A nearest-neighbor Si_Zr–Nb_Zr pair in baddeleyite (ZrO2) (charge 0, spin 1/2, about C1 symmetry, nucleus: Zr with 7 O at 2.03 to 2.31 Å, 3.94 Å from the atom with the most spin) was studied in DFT-HSE06 (remark: hardly checked against measurements for such a metal; the isotropic part is numerically unsure by about 3 MHz; the isotropic part lacks core polarization), where its smallest-magnitude principal value of the ⁹¹Zr hyperfine tensor equals -5.39 MHz, its ⁹¹Zr hyperfine interaction tensor eigenvalue of second-largest magnitude equals -5.48 MHz and its ⁹¹Zr hyperfine interaction tensor eigenvalue of greatest magnitude equals -7.16 MHz.